Simulation summary

rVV10 gives C6H8FNS2 (space group P41) a formation energy of -0.16 eV per atom.
B3PW91 gives Ag3Al2InSe6 (space group I-4) (at 2 GPa) a computed band gap of 2.10 eV.
HSE12s gives CaLaIrNi (space group Amm2) a computed band gap of 0.00 eV.
r²SCAN gives AgMoPd4 (space group Pmmm) (-1.2% biaxial strain in the (010) plane) a longest distance from Mo to its first shell of neighbours of 2.780 Å and a strain normal to the (010) plane of 1.421 %.
r²SCAN gives Mo15Se19Sn2 (space group R-3c) (-3% biaxial strain in the (0001) plane) (remark: without LO-TO splitting) a highest zone-center phonon of 313 cm⁻¹.
HSE06 gives lead(II,IV) oxide (Pb3O4) (space group Pbam) a lattice constant a of 7.143 Å, a lattice constant b of 9.945 Å, a lattice constant c of 3.438 Å, a density of 9.322 g/cm³, a mean distance to the nearest neighbour of 2.204 Å and a shortest distance from Pb to its first shell of neighbours of 2.143 Å. In the lab, Pb3O4 (P42/mbc) shows a density of 8.8 g/cm³ (powder, red lead pigment, specific gravity).
RS-DDH gives AgCrLiO4 (space group I-4) (+3.6% uniaxial strain along [001]) an onset of strong absorption (10 per μm) of 4.167 eV, a reflectance at 589 nm of 12.13 %, a refractive index at 589 nm of 2.069, an extinction coefficient at 589 nm of 0.000, a refractive index at 193 nm of 1.922 and an extinction coefficient at 193 nm of 1.126.
MS0 gives Ni6SiTi (space group P4/mmm) a computed band gap of 0.00 eV.
MACE-MPA-0 (machine-learned potential) gives lithium orthoantimonate (Li3SbO4) (space group P-43n) a formation energy of -1.82 eV per atom.
PBEsol+DMFT gives Fe2CrCSn (space group P4/mmm) (-1% biaxial strain in the (001) plane) a largest lasting moment of a d shell in the paramagnet of 0.896 μB, a largest instantaneous moment of a d shell of 2.085 μB and a mass enhancement of the quasiparticles of 2.375.
PBEsol gives Pd5Sn2 (space group P4/mmm) a bulk modulus of 158 GPa.
MACE-MPA-0 (machine-learned potential) predicts that ordered ZrSnS3.5Se0.5 (space group Cm) has a bulk modulus of 36 GPa.
MACE-MPA-0 (machine-learned potential) predicts that BaSrSb2O6 (space group Cm) has a shear modulus (Hill average) of 35.98 GPa, a Young's modulus (Hill average) of 97.35 GPa, a Poisson's ratio (Hill average) of 0.353, a longitudinal speed of sound in a polycrystal of 5.103 km/s, a transverse speed of sound in a polycrystal of 2.432 km/s and an elastic Debye temperature of 327.3 K.
rMS-RPBEl gives GaO4Os (space group P21/c) a density of states within about 0.4 eV of the Fermi level of 0.547 states/eV per atom.
MS1 gives Ni3Sn-type InTi3 a volume of 18.0 Å³ per atom.
MACE-MPA-0 (machine-learned potential) predicts that ordered PbMg0.5Zn0.5Se2 (space group Pmmm) has a lowest optical phonon at the zone centre (negative if imaginary) of -91.74 cm⁻¹.
HSE06 predicts that B2 titanium aluminide (space group Pm-3m) has a formation energy of -0.31 eV per atom. Experiment gives TiAl (P4/mmm) a formation enthalpy of -75 kJ/mol (298 K).
r²SCAN predicts that BaCoO6PbU (space group I-4m2) (remark: doubtful) has a volume of 14.3 Å³ per atom.
WC gives MnPtP (space group P4/nmm) a volume of 13.7 Å³ per atom.
WC gives BaSrZn2 (space group R3m) a density of states within about 0.2 eV of the Fermi level of 0.927 states/eV per atom, a mean Fermi velocity of 2.648 10⁵ m/s, an elastic constant C11 of 54.71 GPa, an elastic constant C12 of 15.86 GPa, an elastic constant C13 of 10.79 GPa and an elastic constant C33 of 24.05 GPa.
GLLB-SC gives AuH6LiRb2 (space group I4/mmm) (-1% uniaxial strain along [100]) a computed band gap of 5.13 eV.
HSE06 predicts that Mn4SnC2As (space group P-6m2) (remark: not the ground state) has a computed band gap of 0.00 eV.
HSE06 gives NbO14Sb3Sr4 (space group Cm) (-2% biaxial strain in the (001) plane) a computed band gap of 2.61 eV.
PBEsol gives SrMgNi2Si2 (space group P-3m1) a volume of 17.2 Å³ per atom.
PET-OMat-S+D3(BJ) (machine-learned potential) gives Ba2O9PbZr3 (space group C2) (+1.2% biaxial strain in the (100) plane) a volume of 15.1 Å³ per atom.
HSE06 predicts that Cr4Se8Zr (space group P-3m1) (+2.25% biaxial strain in the (0001) plane, other dimensions held) has a computed band gap of 0.00 eV.
PBEsol gives LaNi7O12 (space group Im-3) a magnetic moment of 0.19 μB per atom.
B1WC predicts that As2Pt4Sb2Zr3 (space group I-42m) has a computed band gap of 1.18 eV.
SevenNet-l3i5 (machine-learned potential) gives ordered Zr0.5Ti0.5PdCuAl (space group P-4m2) a lowest optical phonon at the zone centre (negative if imaginary) of -31.16 cm⁻¹.
r²SCAN gives Cu2Se5Sr2Zr (space group C2/m) (+3% uniaxial strain along [010], other dimensions held) an energy relative to the unstrained cell of 7.267 meV/atom and a uniaxial stress, positive in tension of 3.313 GPa.
LDA predicts that C28H32CdO9 (space group C2) (at 3 GPa) has an electron effective mass of 2.60 electron masses.
SOGGA predicts that Al11Cr4 (space group P-1) (at 4 GPa) has a computed band gap of 0.00 eV.